Simulation summary

Within r²SCAN+rVV10, the (1 1 0) face of Ga<sub>2</sub>GeTe (space group I-42d) is found to have an ionization energy of 4.8 eV.